* reaction Ir(EtCp)* + H* → Ir* + EtCpH* on Ir(100), EtCpH: 1-ethylcyclopentadiene: RPBE//rev-vdW-DF2 (remark: this method puts whole depositions too far uphill) reaction energy at infinite separation of the adsorbed species 1.27 eV
* the reaction N2H4* → 2 NH2* on Rh(111) precovered with 11.9 F per nm², 1.01 nm² cell: r2SCAN+rVV10//rev-vdW-DF2 (remark: not checked against measurements; the layer rearranges into a higher form than its reference, and a lower one may exist; the slab's lower magnetic state isn't used) reaction energy at infinite separation of the adsorbed species 0.44 eV
* bare monoclinic ZrO2(001), etch step *Zr + *OH + HBr(g) → *Zr-Br + H2O(g) (HBr turning OH into H2O; once the site has reacted with 1 HBr), 1.07 nm² cell: r2SCAN+rVV10 (remark: not checked against measurements; other bonds change too; the surface is metastable, as it has a lower form) overall reaction energy (isolated reactants to isolated products) -0.12 eV, relative energy of the adsorbed product state (separated reactants = 0) -1.48 eV, E$_{des}$ of the gaseous product 1.36 eV
* otherwise clean Ge(001)-2×1 with an in-plane strain of −3.0%, reaction SiH2* → SiH* + H* (decomposition of an adsorbed fragment; the group's H moves to a surface Ge atom that is bonded to its site) bridging neighbouring atoms of two dimers in one row (Ge and Ge), A = 2.41 nm² per surface cell: r2SCAN+rVV10 (remark: not checked against measurements) ΔE to the best-site product found -0.20 eV
* bare Al(111), reaction OMe* → H2C=O* + H* (ligand's decomposition on a metal; following MeOH → OMe* + H), 1.10 nm² cell: rev-vdW-DF2//r2SCAN+rVV10 (remark: not checked against measurements) reaction energy (negative = exothermic) 0.83 eV
* MoN(PF$_3$)(ad) → Mo(PF$_3$)(ad) + N(ad) on β-Mo$_2$N(001) (Mo/N-terminated): rev-vdW-DF2 (remark: this method puts whole depositions too far uphill; a ligand is bound by another atom than usual) reaction energy at infinite separation of the adsorbed species 0.07 eV
* the reaction Al(CH3)ClI* → Al(CH3)I* + Cl* on Al-terminated D023-ZrAl3(110): optB88-vdW//rev-vdW-DF2 (remark: this method puts whole depositions too far uphill) reaction energy at infinite separation of the adsorbed species -0.01 eV
* clean (110) surface of W, reaction Cl* + AlMe2* → AlMe2Cl (ligand's removal by a reducing agent's fragment; following AlMe2Cl → AlMe2* + Cl*; the grafted Al is bonded to four W of the surface), A = 1.13 nm² per surface cell: r2SCAN+rVV10 (remark: not checked against measurements; the starting surface has a lower form) energy change of reaction, final state = separated products 2.79 eV, reaction energy to the adsorbed products, before desorption 0.45 eV, desorption energy of the volatile product 2.34 eV
* loss of one Cl atom from adsorbed SiCl2CH2CHCH2 to the Co/Si-terminated CoSi2(110) surface, leaving SiClCH2CHCH2* and Cl*: RPBE//rev-vdW-DF2 (remark: not checked against measurements; the surface itself rearranges) reaction energy at infinite separation of the adsorbed species 0.09 eV
* amorphous SiO$_2$ with a surface OH density of 4.1 nm⁻², reaction O-H* + O-BF2* → (O)2BF* + HF (later ligand exchange; following O-H* + BF3 → O-BF2* + HF; the grafted B is bonded to one O and one OH of the surface), in-plane supercell area of 1.45 nm²: HSE06-D3(BJ)//r2SCAN+rVV10 with a ωB97M-V cluster correction (remark: not checked against measurements; one patch of a glass that a learned potential made) energy of reaction including desorption of the gaseous product 0.79 eV, reaction energy to the adsorbed products, before desorption 0.47 eV, energy of desorption of the volatile reaction product 0.32 eV
* reaction Me-amd* → CH3CNCH3* + CH3N* on Al/Cu-terminated θ-CuAl2(101), Me-amd: N,N'-dimethylacetamidinate: r2SCAN+rVV10//rev-vdW-DF2 (remark: not checked against measurements) reaction energy at infinite separation of the adsorbed species -0.19 eV
* otherwise unpassivated InP(110) surface, reaction AsH2* + H* → AsH* + H2(g) (elimination from an adsorbed fragment; the group's H leaves with the other site's H, and its As atom bonds to that site) at two bonded surface atoms (In-AsH2 and P-H), A = 1.47 nm² per surface cell: ωB97M-V//r2SCAN+rVV10 (remark: not checked against measurements; the surface rearranged as it relaxed) energy change of reaction, final state = separated products 1.11 eV, reaction energy to the adsorbed products, before desorption 1.06 eV, desorption energy of the volatile product 0.05 eV
* H loss from SiH$_3$* to give SiH$_2$* and H* on the Si-terminated (210) facet of HfSi (axis convention b < c < a): optB88-vdW//rev-vdW-DF2 (remark: not checked against measurements) reaction energy at infinite separation of the adsorbed species 0.03 eV
* β-Si$_3$N$_4$(0001) with a mixed termination of 6.0 NH and 6.0 F per nm², etch step (*N)2SiF2 + HF(g) + HF(g) → (*N)SiF3 + *NH + HF(g) (HF breaking the Si-N back bond, with a second HF as the proton's relay; once the site has reacted with 1 HF; the site also has a dative bond to *NH2), simulation cell of 1.50 nm²: RPBE//r2SCAN+rVV10 (remark: not checked against measurements; other bonds change too) overall reaction energy (isolated reactants to isolated products) -1.68 eV, net energy change from separated reactants to separated products at the best site located -1.56 eV, relative energy of the adsorbed product state (separated reactants = 0) -1.61 eV, E$_{des}$ of the gaseous product -0.07 eV
* SiH$_2$I$_2$(ads) → SiHI$_2$(ads) + H(ads) on WSi$_2$(112) (tetragonal, Si termination, O precoverage 12.9 nm⁻²), in-plane cell area 1.24 nm²: rev-vdW-DF2 (remark: not checked against measurements; the surface itself rearranges; it may split as it lands; may include a further rebuilding of the surface) reaction energy at infinite separation of the adsorbed species -0.26 eV
* reaction HfH(NH2)CpCl* → HfH(NH2)Cl* + (Cp)* on Hf/N-terminated HfN(100): optB88-vdW//rev-vdW-DF2 (remark: this method puts whole depositions too far uphill) reaction energy at infinite separation of the adsorbed species 0.73 eV
* Al(CH$_3$)$_3$* → Al(CH$_3$)$_2$* + CH$_3$* on F-precovered, Al-terminated RuAl(100) (14.9 F/nm²), in-plane cell area 1.07 nm²: optB88-vdW//rev-vdW-DF2 (remark: this method puts whole depositions too far uphill; the surface itself rearranges) reaction energy at infinite separation of the adsorbed species -0.70 eV
* iodine loss from adsorbed SiClI (SiClI* → SiCl* + I*) on the Mo/Si-terminated (110) slab of tetragonal MoSi$_2$: r2SCAN+rVV10//rev-vdW-DF2 (remark: not checked against measurements) reaction energy at infinite separation of the adsorbed species -0.31 eV
* reaction hfac* → CF3C(O)CC(CF3)O* + H* on Al/Cu-terminated η2-CuAl(001) (axes b < c < a), hfac: hexafluoroacetylacetonate: rev-vdW-DF2 (remark: not checked against measurements) reaction energy at infinite separation of the adsorbed species 0.68 eV
* *CH$_2$CHCHCH → *CHCHCHCH + *H on Ni$_2$Al$_3$(10$\bar{1}$1) (Al-terminated): rev-vdW-DF2 (remark: not checked against measurements) reaction energy at infinite separation of the adsorbed species 0.32 eV
* conversion of adsorbed N$_2$H$_4$ to adsorbed NH$_2$NH plus adsorbed hydrogen on Ru(0001) covered beforehand by 2.9 TMM per nm², 1.02 nm² cell, tmm: trimethylenemethane: rev-vdW-DF2 (remark: not checked against measurements) reaction energy at infinite separation of the adsorbed species -0.63 eV
* MgF2(110), ligand transfer F* + SiCl4 → Cl* + SiFCl3, which hands Cl to a top Mg atom (originally bonded to 5 F), 1.58 nm² cell: r2SCAN+rVV10 (remark: not checked against measurements; the ligand ends on another atom) overall reaction energy, separated reactants to separated products -0.19 eV, energy to desorb the gaseous product 0.22 eV
* AlN (0001) face covered with adsorbed hydrogen, reaction Ga(C2H5)3(g) + H* → Ga(C2H5)2* + C2H6(g) (exchange with a surface group; the molecule's C atom bonds to the surface group's H atom, and the rest of the molecule stays on the surface) at a surface Al atom, three-quarters of the surface atoms H-terminated, A = 1.00 nm² per cell: RPBE//r2SCAN+rVV10 (remark: not checked against measurements; other bonds change too) reaction energy ΔE, separated reactants → separated products -1.60 eV, energy change from separated reactants to products still adsorbed on the surface -1.39 eV, desorption energy of the volatile product -0.21 eV
* CH(a) → C(a) + H(a) over the Si/Ti-terminated Ti$_5$Si$_3$(0001) facet: r2SCAN+rVV10//rev-vdW-DF2 (remark: not checked against measurements; run without spin, with rev-vdW-DF2's change with spin added; the program warned about an electronic state; an adsorbed atom has sunk below the surface) reaction energy at infinite separation of the adsorbed species -3.15 eV